vdW-DF-cx run on wurtz-stannite MgCu2SiSe4, Sb dopant on a Se site (Sb(Se)) (site 1 of 3), 1 in 16 (remark: doubtful: it includes the strain energy of another functional's geometry) finished: energy of substitution = 1.95 eV
r²SCAN+SOC run on keithconnite (Pd20Te7), Au dopant on a Pd site (Au(Pd)) (site 3 of 4), 1 in 20 (remark: doubtful: it includes the strain energy of another functional's geometry) finished: energy of substitution = 0.57 eV